Calculated properties

| Formula | Space group | System | Functional | Remark | Result |
|---|---|---|---|---|---|
| θ-alumina | C2/m, monoclinic | magnesium–gallium defect pair (Mg_{Al}–Ga_{Al}), charge 0, spin 1/2, on the Al site with 4 O at a mean 1.77 Å and the Al site with 6 O at a mean 1.93 Å, about C1 symmetry, nucleus: O with 2 Al at 1.72 to 1.73 Å and 1 Mg at 1.96 Å, 2.87 Å from the atom with the most spin | PBEsol on HSE06 geometries | HSE06, which gave the structure, may spread the hole too far | ¹⁷O hyperfine coupling (Axx + Ayy + Azz)/3 -4.25 MHz; anisotropic ¹⁷O hyperfine coupling constant b (A∥ = a + 2b) -10.3 MHz; ¹⁷O quadrupole coupling constant 2.05 MHz; local spin population from Voronoi analysis 0.066 electrons |
| cubic yttrium oxide | - | nitrogen–germanium defect pair (N_{O}–Ge_{Y}), charge +3, spin 1/2, on the Y site with 6 O at a mean 2.28 Å, about C1 symmetry, nucleus: O with 1 Ge at 1.93 Å and 3 Y at 2.35 to 2.40 Å, 2.93 Å from the atom with the most spin | r2SCAN on HSE06 geometries | in a test radical the isotropic part was over 25% off the all-electron value | ¹⁷O hyperfine coupling (Axx + Ayy + Azz)/3 -4.77 MHz; anisotropic ¹⁷O hyperfine coupling constant b (A∥ = a + 2b) -2.71 MHz |
| baddeleyite (zirconia) | - | titanium–lanthanum defect pair (Ti_{Zr}–La_{Zr}), charge -2, spin 1/2, about C1 symmetry, nucleus: O with 1 Ti at 2.02 Å and 2 Zr at 2.02 to 2.14 Å, 2.02 Å from the atom with the most spin | PBEsol on HSE06 geometries | - | ¹⁷O hyperfine coupling (Axx + Ayy + Azz)/3 3.93 MHz; anisotropic ¹⁷O hyperfine coupling constant b (A∥ = a + 2b) -1.44 MHz; ¹⁷O quadrupole coupling constant -0.59 MHz; local spin population from Voronoi analysis 0.011 electrons |
| hafnon (hafnium silicate) | - | cobalt replacing hafnium, charge +1, spin 3, about C1 symmetry, nucleus: O with 1 Si at 1.64 Å, 1 Co at 1.93 Å and 1 Hf at 2.28 Å, 1.93 Å from the atom with the most spin | HSE06 | a lower, rearranged state exists; the ground state is unsure | ¹⁷O hyperfine coupling (Axx + Ayy + Azz)/3 -16.5 MHz; anisotropic ¹⁷O hyperfine coupling constant b (A∥ = a + 2b) -1.89 MHz; ¹⁷O quadrupole coupling constant -4.10 MHz; quadrupole asymmetry parameter 0.60; local spin population from Voronoi analysis 0.157 electrons; atomic s spin population ρs (PAW sphere) 0.012 electrons |
| HfO2 | Pca21 | Ti on Hf's site next to interstitial H, charge +2, spin 1/2, about C1 symmetry, nucleus: O with 3 Hf at 2.01 to 2.20 Å, 4.97 Å from the atom with the most spin | r2SCAN on HSE06 geometries | the electron may be partly the host's own; in a test radical the isotropic part was over 25% off the all-electron value | ¹⁷O hyperfine coupling (Axx + Ayy + Azz)/3 -5.07 MHz; anisotropic ¹⁷O hyperfine coupling constant b (A∥ = a + 2b) -4.43 MHz |
| A-lanthanum oxide | - | antimony replacing lanthanum, charge +1, spin 1/2, about C3v symmetry, nucleus: O with 5 La at 2.44 to 2.82 Å, 3.21 Å from the atom with the most spin, mean of 3 alike | HSE06 | this charge is never the stable one | ¹⁷O hyperfine coupling (Axx + Ayy + Azz)/3 -7.73 MHz; anisotropic ¹⁷O hyperfine coupling constant b (A∥ = a + 2b) -3.94 MHz; ¹⁷O quadrupole coupling constant 0.92 MHz; quadrupole asymmetry parameter 0.04; local spin population from Voronoi analysis 0.029 electrons; atomic s spin population ρs (PAW sphere) 0.001 electrons |
| wurtzite ZnO | P63mc | Cu on Zn's site next to interstitial Li, charge +1, spin 1/2, about C1 symmetry, nucleus: O with 4 Zn at 1.96 to 1.98 Å, 4.87 Å from the atom with the most spin | HSE06 | - | ¹⁷O hyperfine coupling (Axx + Ayy + Azz)/3 -1.27 MHz; anisotropic ¹⁷O hyperfine coupling constant b (A∥ = a + 2b) -0.63 MHz; ¹⁷O quadrupole coupling constant -0.37 MHz; quadrupole asymmetry parameter 0.37; local spin population from Voronoi analysis 0.003 electrons; p-orbital spin population in the atom's PAW sphere 0.003 electrons |
| MgO | Fm-3m | Ti on Mg's site next to a vacancy of O, charge +1, spin 1/2, about C2v symmetry, nucleus: O with 6 Mg at 2.07 to 2.11 Å, 4.67 Å from the atom with the most spin, mean of 2 alike | r2SCAN on HSE06 geometries | in a test radical the isotropic part was over 25% off the all-electron value | ¹⁷O hyperfine coupling (Axx + Ayy + Azz)/3 3.15 MHz; anisotropic ¹⁷O hyperfine coupling constant b (A∥ = a + 2b) 0.27 MHz |
| alpha-quartz GeO2 | P3121 | S on O's site, charge +1, spin 1/2, about C1 symmetry, nucleus: O with 2 Ge at 1.72 to 1.77 Å, 3.09 Å from the atom with the most spin | r2SCAN on HSE06 geometries | a lower, rearranged state exists; in a test radical the isotropic part was over 25% off the all-electron value | ¹⁷O hyperfine coupling (Axx + Ayy + Azz)/3 -0.01 MHz; anisotropic ¹⁷O hyperfine coupling constant b (A∥ = a + 2b) -3.10 MHz |
| rutile titanium dioxide | P4₂/mnm, tetragonal | hydrogen–aluminum defect pair (Hᵢ–Al_{Ti}), charge -1, spin 1/2, about C1 symmetry, nucleus: O with 3 Ti at 1.88 to 2.03 Å, 2.03 Å from the atom with the most spin | DD-PBE0 on HSE06 geometries | - | ¹⁷O hyperfine coupling (Axx + Ayy + Azz)/3 5.01 MHz; anisotropic ¹⁷O hyperfine coupling constant b (A∥ = a + 2b) -2.32 MHz; ¹⁷O quadrupole coupling constant 1.23 MHz; local spin population from Voronoi analysis 0.013 electrons |
| α-quartz SiO2 | P3221 | Sn on Si's site next to Zr on Si's site, charge +1, spin 1/2, about C1 symmetry, nucleus: O with 1 Sn at 2.01 Å and 1 Zr at 2.33 Å, with the most spin | HSE06 | - | ¹⁷O hyperfine coupling (Axx + Ayy + Azz)/3 -42.6 MHz; anisotropic ¹⁷O hyperfine coupling constant b (A∥ = a + 2b) -135 MHz; ¹⁷O quadrupole coupling constant -14.0 MHz; quadrupole asymmetry parameter 0.77; local spin population from Voronoi analysis 0.936 electrons; atomic s spin population ρs (PAW sphere) 0.012 electrons |
| rutile SnO2 | P42/mnm | Pd on Sn's site, charge -1, spin 1/2, about C2h symmetry, nucleus: O with 2 Sn at 1.99 to 2.00 Å and 1 Pd at 2.19 Å, 2.19 Å from the atom with the most spin, mean of 2 alike | r2SCAN on HSE06 geometries | in a test radical the isotropic part was over 25% off the all-electron value | ¹⁷O hyperfine coupling (Axx + Ayy + Azz)/3 -98.9 MHz; anisotropic ¹⁷O hyperfine coupling constant b (A∥ = a + 2b) -20.3 MHz |
| β-gallium oxide | - | sulfur replacing oxygen, charge +3, spin 1/2, on the O site with 3 Ga at a mean 1.91 Å, about C1 symmetry, nucleus: O with 3 Ga at 1.80 to 1.95 Å, 2.96 Å from the atom with the most spin | PBEsol on HSE06 geometries | this charge is never the stable one | ¹⁷O hyperfine coupling (Axx + Ayy + Azz)/3 -5.15 MHz; anisotropic ¹⁷O hyperfine coupling constant b (A∥ = a + 2b) -7.65 MHz; ¹⁷O quadrupole coupling constant 6.25 MHz; local spin population from Voronoi analysis 0.047 electrons |
| C (carbon) | Fd3̄m, cubic | oxygen–boron defect pair (O_{C}–B_{C}), charge 0, spin 1/2, about Cs symmetry, nucleus: O with 2 C at 1.48 Å and 1 B at 1.58 Å, part of the defect, 2.1 Å from the atom with the most spin | PBEsol on HSE06 geometries | - | ¹⁷O hyperfine coupling (Axx + Ayy + Azz)/3 -190 MHz; anisotropic ¹⁷O hyperfine coupling constant b (A∥ = a + 2b) -13.1 MHz; ¹⁷O quadrupole coupling constant 10.8 MHz; local spin population from Voronoi analysis 0.096 electrons |
| HfZrO₄ (HZO) | Pc, monoclinic | scandium–fluorine defect pair (Sc_{Hf}–F_{O}), polar orthorhombic phase, Hf and Zr in alternate (001) planes, charge +1, spin 1/2, on the O site with 2 Hf and 1 Zr at a mean 2.11 Å, about C1 symmetry, nucleus: O with 2 Zr at 2.16 to 2.27 Å and 1 Sc at 2.25 Å, with the most spin | HSE06 | a lower, rearranged state exists | ¹⁷O hyperfine coupling (Axx + Ayy + Azz)/3 -46.7 MHz; anisotropic ¹⁷O hyperfine coupling constant b (A∥ = a + 2b) -122 MHz; ¹⁷O quadrupole coupling constant -13.8 MHz; quadrupole asymmetry parameter 0.05; local spin population from Voronoi analysis 0.811 electrons; atomic s spin population ρs (PAW sphere) 0.012 electrons |
| wurtzite AlN | P63mc | O on N's site next to Zr on Al's site, charge 0, spin 1, about Cs symmetry, nucleus: O with 3 Al at 1.82 to 1.97 Å and 1 Zr at 2.21 Å, part of the defect, 2.21 Å from the atom with the most spin | r2SCAN on HSE06 geometries | the ground state is unsure; in a test radical the isotropic part was over 25% off the all-electron value | ¹⁷O hyperfine coupling (Axx + Ayy + Azz)/3 -24.6 MHz; anisotropic ¹⁷O hyperfine coupling constant b (A∥ = a + 2b) -3.79 MHz |